Q: What does PET-OMat-S (machine-learned potential) give for Al2YbGe2(0001) (space group P-3m1, trigonal) (t_film = 6.7 Å)?
A: The surface energy is 0.82 J/m².

Task: estimate the r²SCAN result for IrTiO4 (space group I41md, tetragonal).
Answer: volume 10.6 Å³ per atom